Simulation summary

triclinic Hf<sub>2</sub>Ti<sub>4</sub>TaNb<sub>2</sub> (P-1, no. 2) by r²SCAN → stiffness matrix element C<sub>44</sub> 50.5 GPa, stiffness matrix element C<sub>55</sub> 46.2 GPa, stiffness matrix element C<sub>66</sub> 47.4 GPa, stiffness matrix element C<sub>14</sub> -4.4 GPa, stiffness matrix element C<sub>15</sub> 21.9 GPa, stiffness matrix element C<sub>16</sub> -5.1 GPa
monoclinic Ac<sub>2</sub>Ta<sub>2</sub>O<sub>7</sub>Cl<sub>2</sub> (C2/m, no. 12) by r²SCAN → electric field gradient V<sub>zz</sub> at Cl 2.71 ×10²¹ V/m², (V<sub>xx</sub> − V<sub>yy</sub>)/V<sub>zz</sub> at the Cl site 0.63, absolute value of eQV_zz/h at the chlorine nucleus 5.35 MHz, highest-frequency Cl NQR line 2.85 MHz
monoclinic C<sub>2</sub>H<sub>8</sub>NO<sub>6</sub>P (P2<sub>1</sub>/c, no. 14) by HSE06 → calculated energy gap 7.15 eV
monoclinic TlMgF<sub>5</sub> (C2/c, no. 15) by r²SCAN → Mg–F nearest-neighbor distance 1.96 Å, Tl–F nearest-neighbor distance 2.07 Å
tetragonal TiAu (P4/mmm, no. 123) by r²SCAN → Ti–Au nearest-neighbor distance 2.86 Å
orthorhombic BiIn<sub>2</sub>MoO<sub>8</sub> (Cmmm, no. 65) by r²SCAN → real part ε<sub>1</sub> of the complex permittivity for 633 nm light 5.1, ε<sub>2</sub> at 633 nm 1.5
tetragonal Ni<sub>9</sub>AlSi<sub>2</sub> (P4/mmm, no. 123) by r²SCAN (remark: metallic, and in good metals electrons carry most of the heat) → K/μ 1.96, compressional wave velocity 6.90 km s⁻¹, shear-wave speed c<sub>s</sub> 3.80 km s⁻¹, v<sub>m</sub> 4.24 km s⁻¹, Debye characteristic temperature 575 K, κ<sub>L</sub>,min 1.7 W/(m·K)
monoclinic Mg<sub>2</sub>Sn<sub>2</sub>AsP<sub>3</sub> (C2, no. 5) by r2SCAN+rVV10 → stiffness matrix element C<sub>44</sub> 36.4 GPa, stiffness matrix element C<sub>55</sub> 24.7 GPa, stiffness matrix element C<sub>66</sub> 38.9 GPa, stiffness matrix element C<sub>15</sub> -11.8 GPa, stiffness matrix element C<sub>25</sub> 1.1 GPa, stiffness matrix element C<sub>35</sub> 9.4 GPa